DFT results

Formula; Space group; Method; Average distance from Ag to its 12 nearest neighbors [Å]
NiCuAg; Cmcm; DFT (PBEsol); 2.650
MgAgLuB6; Amm2; DFT (PBEsol); 2.552